DFT results

Compound  Case  Theory  Remark  Result
wurtzite AlN alloyed with Mg and Ti at 12.5% and 12.5% of the cation sites, respectively  unstressed single-domain crystal, disorder represented by a single Al36Mg6Ti6N48 quasirandom cell  r2SCAN  not checked against measurements  piezoelectric constant e33 1.88 C/m²; piezoelectric constant e31 -0.59 C/m²; piezoelectric constant e15 -0.22 C/m²; piezoelectric constant e31,f of a clamped film -1.38 C/m²
the reaction MoN(CO)* → Mo(CO)* + N* on Mo(110)  -  rev-vdW-DF2  -  Mo-N distance in the transition state (breaking bond) 3.02 Å; magnitude of the transition state's imaginary frequency (rigid slab) 138 cm-1; net Bader charge on the adsorbate in the transition state -2.05 e; zero-point correction to the forward barrier -0.05 eV